- monoclinic Bi3SbSe3Te3 (010) surface in Cm, no. 8, 8.5-Å-thick slab: SCAN calculated electronic band gap 0.85 eV
- GaAl2Sb3 in Imm2, (010) surface, 6.5 Å film: PBEsol surface energy σ 0.68 J/m2
- costibite CoSbS in Pmn21, neutral S-on-Sb antisite, 24-atom cell, from the pure elements: PBEsol formation energy 0.20 eV
- Sn2GeSiO8 in I-4, neutral Sn vacancy (8-fold site), 24-atom cell: PBEsol net μ_spin per cell 4 Bohr magnetons, max. atomic spin moment ms 0.449 Bohr magnetons
- cristobalite-like germanium diselenide (110) surface in I-42d, no. 122, 10.2-Å-thick slab: PBE electron affinity (EA) 4.50 eV
- orthorhombic tridymite (silica) in C222_1, no. 20, (110) surface, 13.1-Å-thick slab: PBEsol IP 6.46 eV; vs experiment: SiO2 (amorphous): ionisation energy 9.4 eV
- orthorhombic barium monosilicide in Cmcm, no. 63: PBE (remark: doubtful) average electron speed at the Fermi level 2.896 10⁵ m/s
- orthorhombic AuSn2Sb2 (gold tin antimonide) in Aea2, no. 41: PET-OMat-S (machine-learned potential) formation energy per atom 0.00 eV atom⁻¹